{"formula": "CdZnSn₂O₆", "sg": "R3", "case": "+1% biaxial strain in the (0001) plane", "xc": "PBEsol", "mean electron effective mass [electron masses]": 0.15}